Calculated properties

1. hexagonal GaN, F_{N}–Mn_{Ga} complex, charge -1, spin 5/2, about C1 symmetry, nucleus: Ga with 3 N at 1.96 to 2.03 Å and 1 F at 2.13 Å, 3.17 Å from the atom with the most spin: r2SCAN on HSE06 geometries ⁶⁹Ga quadrupolar coupling constant C_Q 24.4 MHz, local spin population from Voronoi analysis 0.038 electrons
2. beta-Ga2O3 (No. 12), Ir_{Ga}, charge +2, spin 1, on the Ga site with 6 O at a mean 2.00 Å, about Cs symmetry, nucleus: Ga with 6 O at 1.91 to 2.11 Å, 3.13 Å from the atom with the most spin, mean of 2 alike: DD-PBE0 on HSE06 geometries ⁶⁹Ga quadrupolar coupling constant C_Q 14.0 MHz, local spin population from Voronoi analysis -0.002 electrons